compound, space group, theory, density of states within about 0.2 eV of the Fermi level [states/eV per atom]
Hf5TiRh4, P4/mmm, r2SCAN, 0.767